Calculated properties

With r2SCAN molecular dynamics, we obtain for the recoil ejection of O from the surface of bare α-Al2O3(0001) (outward normal impulse on the oxygen atom, bound to the surface via 3 aluminum neighbors and recessed 0.14 Å from the highest atom, recoil energy 14.14 eV, one trajectory in a 1.37 nm² cell at 0 K) a force pulling the O atom back toward the surface at 39.6 fs of 1.66 eV/Å, a force pulling the O atom back toward the surface at 47.93 fs of 1.23 eV/Å, a force pulling the O atom back toward the surface at 58.55 fs of 0.75 eV/Å, a force pulling the O atom back toward the surface at 69.98 fs of 0.42 eV/Å and a force pulling the O atom back toward the surface at 81.94 fs of 0.26 eV/Å.
With r2SCAN molecular dynamics, we obtain for the recoil ejection of O from the surface of initially bare TiN(100), then modified (N replaced by O: 2.8 per nm²) (kick along the outward normal to the O atom, which has 5 O-Ti bonds to the surface and lies 0.14 Å below the highest atom, 0.71 nm² cell at 0 K, one trajectory after a recoil of 9.485 eV) a force pulling the O atom back toward the surface at 5.09 fs of 1.69 eV/Å, a force pulling the O atom back toward the surface at 10.43 fs of 2.95 eV/Å, a force pulling the O atom back toward the surface at 15.27 fs of 3.56 eV/Å, a force pulling the O atom back toward the surface at 21.95 fs of 3.59 eV/Å, a force pulling the O atom back toward the surface at 30.11 fs of 2.19 eV/Å and a force pulling the O atom back toward the surface at 38.32 fs of 1.31 eV/Å.